First-principles data

According to DFT-r2SCAN, Pd8AuAl2 in C2/m has a density of 11.18 g/cm^3, an energy relative to competing phases of 0 meV atom⁻¹, a cohesive energy per atom of 4.45 eV per atom and a DOS at the Fermi level of 0.42 per eV per atom.
At the r²SCAN+rVV10 level, BiGeRuO6 in P312 shows a density of 7.23 g/cm^3 and a cohesive energy per atom of 4.84 eV per atom.
According to r²SCAN+U, Cu4CrTiO6 in Cm has a density of 5.42 g/cm^3 and an energy relative to competing phases of 28 meV atom⁻¹.
At the r²SCAN+rVV10 level, Na5Y3Bi2O10 in C2/m shows a density of 5.63 g/cm^3, an energy relative to competing phases of 43 meV atom⁻¹ and a cohesive energy per atom of 5.03 eV per atom.
According to vdW-DF-cx, cubic cobalt diselenide in Pa-3 has a density of 7.51 g/cm^3, an energy relative to competing phases of 15 meV atom⁻¹ and a DOS at the Fermi level of 0.84 per eV per atom. Measurements on CoSe2 (Pa-3) find a density of 7.162 g/cm³ (trogtalite, 298 K, X-ray cell volume).
At the r²SCAN+rVV10 level, FePdSb4 in P21/c shows a density of 8.02 g/cm^3, an energy relative to competing phases of 96 meV atom⁻¹, a cohesive energy per atom of 3.52 eV per atom and a DOS at the Fermi level of 0.34 per eV per atom.
At the r²SCAN+rVV10 level, GeSe3S in P-1 shows a density of 4.15 g/cm^3, an energy relative to competing phases of 61 meV atom⁻¹ and a cohesive energy per atom of 3.20 eV per atom.
According to DFT-r2SCAN, YAg2ScO4 in P2/c has a density of 5.69 g/cm^3, an energy relative to competing phases of 15 meV atom⁻¹ and a cohesive energy per atom of 5.63 eV per atom.
According to DFT-r2SCAN, SrNbWTe5 in P4/nbm has a density of 6.97 g/cm^3, an energy relative to competing phases of 320 meV atom⁻¹, a cohesive energy per atom of 3.88 eV per atom and a DOS at the Fermi level of 0.43 per eV per atom.
At the DFT-r2SCAN level, BaHf2O5 in Fddd shows a density of 8.27 g/cm^3 and a cohesive energy per atom of 7.25 eV per atom.
According to DFT-r2SCAN, ErZrSbO5 in P-1 has a density of 6.65 g/cm^3 and an energy relative to competing phases of 32 meV atom⁻¹.
At the r²SCAN+U level, Sr3NiO5 in P4/mmm shows a density of 5.30 g/cm^3, an energy relative to competing phases of 61 meV atom⁻¹ and a DOS at the Fermi level of 0.22 per eV per atom.
At the DFT-r2SCAN level, SrHfSnS5 in P21 shows a density of 4.69 g/cm^3, an energy relative to competing phases of 50 meV atom⁻¹, a cohesive energy per atom of 4.72 eV per atom and a DOS at the Fermi level of 0.09 per eV per atom.
At the DFT-r2SCAN level, LiGaGe3 in Pmc21 shows a density of 5.00 g/cm^3, a cohesive energy per atom of 3.35 eV per atom and a DOS at the Fermi level of 0.037 per eV per atom.
At the r²SCAN+rVV10 level, NiAuSn2Bi4 in Aea2 shows a density of 10.63 g/cm^3, an energy relative to competing phases of 163 meV atom⁻¹, a cohesive energy per atom of 3.18 eV per atom and a DOS at the Fermi level of 0.55 per eV per atom.
According to DFT-r2SCAN, Fe4OTe5 in Pmc21 has a density of 4.95 g/cm^3, an energy relative to competing phases of 189 meV atom⁻¹ and a cohesive energy per atom of 3.47 eV per atom.
At the r²SCAN+U+rVV10 level, Al2WMoO4Cl8 in C2/m shows a density of 3.79 g/cm^3 and an energy relative to competing phases of 78 meV atom⁻¹.
At the DFT-r2SCAN level, Nb12CrGa5C6 in Amm2 shows a density of 7.57 g/cm^3, an energy relative to competing phases of 44 meV atom⁻¹, a cohesive energy per atom of 6.40 eV per atom and a DOS at the Fermi level of 0.41 per eV per atom.
According to r²SCAN+rVV10, RuSiO6 in P-1 has a density of 3.61 g/cm^3, an energy relative to competing phases of 67 meV atom⁻¹ and a cohesive energy per atom of 5.14 eV per atom.
At the r²SCAN+rVV10 level, ordered Mg0.75Cd0.25Te in P-43m shows a density of 4.29 g/cm^3, an energy relative to competing phases of 2 meV atom⁻¹ and a cohesive energy per atom of 3.00 eV per atom.
At the DFT-r2SCAN level, SrTa3O4 in Pbcm shows a density of 10.23 g/cm^3, an energy relative to competing phases of 113 meV atom⁻¹, a cohesive energy per atom of 7.09 eV per atom and a DOS at the Fermi level of 0.14 per eV per atom.
At the r²SCAN+rVV10 level, LaHfO2(AsO4) in Pbcn shows a density of 7.05 g/cm^3, an energy relative to competing phases of 48 meV atom⁻¹ and a cohesive energy per atom of 6.47 eV per atom.
At the r²SCAN+rVV10 level, BeGeW2Te6 in P-1 shows a density of 7.40 g/cm^3, an energy relative to competing phases of 38 meV atom⁻¹, a cohesive energy per atom of 4.11 eV per atom and a DOS at the Fermi level of 0.08 per eV per atom.
According to DFT-r2SCAN, Ca3O2 in P4/nmm has a density of 2.55 g/cm^3, an energy relative to competing phases of 37 meV atom⁻¹, a cohesive energy per atom of 4.92 eV per atom and a DOS at the Fermi level of 0.20 per eV per atom.